{"compound": "single Ga atom on free-standing graphene with a six-atom vacancy (one ring removed) whose 6 edge atoms are each terminated by one H", "method": "RPBE on r2SCAN+rVV10 geometries", "remark": "not checked against measurements", "through-sheet diffusion barrier from where the atom lands [eV]": 1.77}
{"compound": "one Mo atom on free-standing monolayer graphene with a single C vacancy at 4% biaxial stretching", "method": "rev-vdW-DF2 on r2SCAN+rVV10 geometries", "remark": "not checked against measurements; leaving the opening costs more", "through-sheet diffusion barrier from where the atom lands [eV]": 2.79}